Computed values

| crystal | space group | case | functional | remark | change in the work of rigid separation from the pure host value, per tellurium atom [eV] | σ_max of the rigid traction–separation curve (estimated at the r²SCAN peak position) [GPa] | peak traction change Δσ_max/σ_max,0 relative to the pure crystal (estimated at the r²SCAN peak opening) [%] |
|---|---|---|---|---|---|---|---|
| Al (aluminium) | #225 | cleavage through a sheet of Te on Al sites in the (111) plane, 1 Te per 4 primitive in-plane unit cells (planar density 3.63 × 10¹⁴ cm⁻²), electrically neutral cell, fracture plane between layers initially 2.30 Å apart | PBEsol on rescaled r2SCAN geometries | not checked against measurements; the guests' form in the crystal is probably only metastable | -0.89 | 8.49 | -30.1 |